Calculated properties

When the barium copper phosphide BaCu₂P₄ (I4/mmm) is calculated with PET-OMat-S (machine-learned potential), the bulk modulus K is 78 GPa.

When the Pd-Sn compound Pd₅Sn₇ (I4mm) is calculated with PET-OMat-S (machine-learned potential), the bulk modulus K is 81 GPa.

When the strontium calcium cadmium sulfide SrCaCdS₃ (C2/c) is calculated with r2SCAN meta-GGA, the bulk modulus K is 62 GPa.

We ran SevenNet-0 (machine-learned potential) on SrNiSiN (P4/nmm) (remark: doubtful: it relaxed to a cell whose proportions differ from the given one's by over 8%) and found that its bulk modulus K is 97 GPa.

We ran DFT (PBEsol) on Ag1 Cu1 Ge1 Pb1 S3 Se1 (P1) and found that its bulk modulus K is 35 GPa.

We ran DFT (PBEsol) on As3 Cd3 S2 Sc3 Se1 (Cm) (remark: doubtful: it relaxed to a cell whose proportions differ from the given one's by over 8%) and found that its bulk modulus K is 56 GPa.

We ran PBEsol+D3(BJ) on Ge1 I1 K1 O6 (P312) and found that its bulk modulus K is 64 GPa.

We ran DFT (PBEsol) on the Sr-Ca-Zn-Ga compound SrCa₂Zn₂Ga₂ (R3̄m) and found that its bulk modulus K is 35 GPa.

We ran DFT (PBEsol) on the Ni-Au-Cu compound NiAuCu₂ (R3m) and found that its bulk modulus K is 179 GPa.

We ran DFT (PBEsol) on the Y-Fe-Mg compound Y₃Fe₂Mg (P4/mmm) and found that its bulk modulus K is 54 GPa.

When ordered W₀.₅Mo₀.₅Rh (Pmmm) is calculated with HISS, the bulk modulus K is 335 GPa.

We ran DFT (PBEsol) on As1 Ca1 Na1 O4 (I4̄) and found that its bulk modulus K is 38 GPa.

When Be1 Ge2 P4 Sn1 (I4̄) is calculated with MACE-MPA-0 (machine-learned potential), the bulk modulus K is 52 GPa.

We ran DFT (PBEsol) on the scandium niobium oxide ScNbO₄ (Pnc2) and found that its bulk modulus K is 165 GPa.

We ran DFT (PBEsol) on Ag1 Cl4 Cs2 I2 Li3 (P1) and found that its bulk modulus K is 9 GPa.

When the La-Y-Ga-Zn compound LaYGa₂Zn₂ (P3̄m1) is calculated with PET-OMat-S (machine-learned potential), the bulk modulus K is 67 GPa.

When the calcium nickel copper silicide CaNiCuSi₂ (I4̄m2) is calculated with DFT (PBEsol), the bulk modulus K is 111 GPa.

We ran PET-MAD-S 1.6 (machine-learned potential) on Sc2LiGa3 (P3m1) and found that its bulk modulus K is 68 GPa.

We ran DFT (PBEsol) on Ta4AlGa (I422) and found that its bulk modulus K is 197 GPa.

We ran PET-OMAD-S (machine-learned potential) on Sc2O2S (P-3m1) and found that its bulk modulus K is 143 GPa.

We ran rVV10 on VSn2I6 (C2/m) and found that its bulk modulus K is 18 GPa.

We ran SevenNet-l3i5 (machine-learned potential) on As1 Ga2 In1 N2 (P3m1) and found that its bulk modulus K is 91 GPa.

When Ga1 O2 S1 Ti4 (P6̄m2) is calculated with MACE-MPA-0 (machine-learned potential) (remark: doubtful: it relaxed to a cell whose proportions differ from the given one's by over 8%), the bulk modulus K is 152 GPa.

We ran PET-OMat-S (machine-learned potential) on the zirconium scandium carbide Zr₅ScC₃ (Cm) and found that its bulk modulus K is 114 GPa.